{"compound": "SiCl2CH3 adsorbed on the Si-terminated C54 TiSi2(111) surface", "method": "optB88-vdW//rev-vdW-DF2", "remark": "the same calculation in rev-vdW-DF2 missed its lab check", "energy of formation from CH4(g), SiH4(g), HCl(g) and H2(g) [eV]": -2.26}